With HSE06, we obtain for Ca3Sn2O7 (space group Cmc21) a formation energy of -2.45 eV per atom.
Calculations on the (110) facet of L21 MnRh2Al (t_film = 4.2 Å) with MVS yield a work function of 4.66 eV.
With DD-RSH-CAM, we obtain for a Sb(Mn) center in ScMnF5 (space group C2/c) (1 of 4 replaced) a computed widest gap near the Fermi level of 4.312 eV, a computed gap between filled and empty levels of 4.312 eV, a net spin moment of the cell of 16 μB and a largest spin moment on one atom of 4.499 μB.
With r2SCAN, we obtain for a Cl(B) center in La3Rh9B2Sb (space group P-3m1) (1 of 4 replaced) a substitution energy of 1.84 eV.
With HSE06, we obtain for HfZr2Ga2 (space group P4/mbm) an elastic constant C44 of 106.1 GPa, a Poisson's ratio (Hill average) of 0.238, a longitudinal speed of sound in a polycrystal of 5.156 km/s, a transverse speed of sound in a polycrystal of 3.023 km/s and an elastic Debye temperature of 369.3 K.
With optB88-vdW, we obtain for a Sc(i)^0 center in Sc2Rh5P2 (space group P4/mmm) (36-atom supercell) a density of states within about 0.4 eV of the Fermi level of 0.508 states/eV per atom.
With optPBE-vdW, we obtain for an atomically thin sheet of NiC4N2H8O4 (space group C2/m) (2 monolayers) an electron effective mass of 1.41 electron masses.
Calculations on a Zn(Al) center in NiCuAl2 (space group Fm-3m) (1 of 16 replaced) with WC (remark: doubtful: it includes the strain energy of another functional's geometry) yield a substitution energy of 0.25 eV.
With PBEsol, we obtain for BiTeS2O (space group P4/nmm) a volume of 20.3 Å³ per atom.
With MACE-MPA-0 (machine-learned potential), we obtain for Co substituting for Ta in Ta2AlC MAX phase (space group P63/mmc) (1 in 16) a substitution energy of 1.76 eV.
Calculations on V5Al (space group Cmmm) with r2SCAN yield a lattice constant a of 4.320 Å, a lattice constant b of 12.37 Å, a lattice constant c of 3.048 Å, a density of 5.744 g/cm³, a mean distance to the nearest neighbour of 2.515 Å and a shortest distance between two atoms of 2.483 Å.
Calculations on a Sr(Mg)^0 center (site 2 of 3) in SrCa2Mg9 (space group R-3m) (48-atom supercell, referenced to the pure elements) with PET-OMat-S (machine-learned potential) yield a formation energy of 0.71 eV.
Calculations on a Si(i)^0 center in ordered ZnSn0.5Si0.5As2 (space group I-42m) (32-atom supercell) with LDA (remark: doubtful) yield a net spin moment of the cell of 0.286 μB and a largest spin moment on one atom of 0.048 μB.
Calculations on In7PAsSb5 (space group P1) with r²SCAN+rVV10 yield a computed gap between filled and empty levels of 0.000 eV.
With r2SCAN, we obtain for a B(P) center (site 1 of 2) in La4P3F (space group Cmmm) (1 of 12 replaced) a density of states within about 0.4 eV of the Fermi level of 0.383 states/eV per atom.
With r²SCAN+SOC, we obtain for the (110) facet of TaWN2 (space group Cmc21) (t_film = 12.2 Å) a density of states within about 0.2 eV of the Fermi level of 0.366 states/eV per atom.
Calculations on the (100) surface of AuAg8 (space group I4/mmm) (8.6 Å film) with HSE06 (remark: doubtful) yield a work function of 3.99 eV.
Calculations on Ga substituting for In in delafossite CuInO2 (space group R-3m) (1 in 7) with r2SCAN yield a lattice constant a of 3.257 Å, a lattice constant c of 17.30 Å, a mean distance from the doped site to its 6 nearest neighbours of 2.017 Å and a change in volume per atom of -3.129 %.
Calculations on a Cu(Ag)^0 center (site 2 of 4) in Ag7Cu2 (space group C2/m) (36-atom supercell) with r2SCAN yield a mean outward shift of the defect site's first shell of neighbours of -0.042 Å and a largest shift of a host atom of 0.095 Å.
With HSE06, we obtain for Pb substituting for Ag (site 1 of 7) in Au3Ag7In2 (space group P3m1) (1 in 28) (remark: doubtful: it includes the strain energy of another functional's geometry) a substitution energy of 0.34 eV.
Calculations on a Re(Ni) center in trirutile-type NiTa2O6 (1 of 4 replaced) with B3LYP (remark: doubtful) yield a computed widest gap near the Fermi level of 1.592 eV.
With r²SCAN+rVV10, we obtain for the (100) surface of Ni5O8 (space group C2/m) (9.0 Å film) (remark: not the ground state) a largest spin moment on one atom of 1.555 μB.
With r2SCAN, we obtain for Lu2Ni2Sn (space group P4/mbm) a volume of 18.5 Å³ per atom.
With BEEF-vdW, we obtain for a neutral Sn-on-Ag antisite in MgAgSn (space group F-43m) (24-atom cell, from the pure elements) (remark: doubtful) a formation energy of 0.43 eV.
With v2-sregTM, we obtain for the (001) facet of SrMg2Pt (space group Cmcm) (t_film = 4.1 Å) a work function of 3.26 eV.
Calculations on Ga substituting for Zn (site 2 of 2) in MgSnZn2O4 (space group Cm) (1 in 8) with PBEsol yield a lattice constant a of 13.09 Å, a lattice constant b of 3.261 Å, a lattice constant c of 5.550 Å, a mean distance from the doped site to its 4 nearest neighbours of 1.878 Å and a change in volume per atom of 9.007 %.
With optB88-vdW, we obtain for a neutral Ca vacancy in CaRu2P2 (space group I4/mmm) (25-atom cell, from the pure elements) (remark: doubtful: it includes the strain energy of another functional's geometry) a formation energy of 3.15 eV.
With PBEsol+DMFT, we obtain for SrCuMnSe3 (space group Cmcm) a computed band gap of 0.00 eV.
Calculations on the (101) surface of MgLa2Cu2 (space group P4/mbm) (3.5 Å film) with vdW-DF-C09 yield a work function of 2.34 eV.
Calculations on the (100) facet of RaAg2SnSe4 (space group I222) (t_film = 10.5 Å) with r2SCAN (remark: doubtful: the cells may differ in a second way, such as a distortion that only some of them made, so their differences needn't come from the stated change) yield a surface energy of 0.36 J/m².
Calculations on Ba5SrS4O2 (space group C2/m) with SevenNet-0 (machine-learned potential) yield a volume of 28.8 Å³ per atom.
With PBEsol, we obtain for a V(N)^0 center (next to 5 Sc and 1 Y) in YSc7N8 (space group Fm-3m) (32-atom supercell) a computed gap between filled and empty levels of 0.000 eV.